Task: estimate the r2SCAN+U result for Zn<sub>7</sub>Ni<sub>11</sub>AlCmO<sub>32</sub> (Cm, monoclinic).
Answer: cell volume per atom 9.9 Å³/atom

Q: What does r2SCAN meta-GGA give for the bismuth thorium nitride BiTh<sub>3</sub>N<sub>3</sub> (C2/m, monoclinic) (elements: metals) (remark: another defect is cheaper)?
A: The energy cost of the most favourable interchange of two atoms of different species is 7.89 eV.

Task: estimate the r2SCAN+U result for the aluminum titanium oxide Al<sub>3</sub>TiO<sub>6</sub> (P1, triclinic).
Answer: crystal density 4.11 g cm⁻³ and energy above the convex hull of competing phases 45 meV atom⁻¹

Q: What does r2SCAN meta-GGA give for the neutral point defect V<sub>S</sub> in NaBa<sub>2</sub>Sr<sub>2</sub>SiS<sub>4</sub> (P-4, tetragonal)?
A: The vacancy-induced change in total magnetic moment is 0.00 μ_B.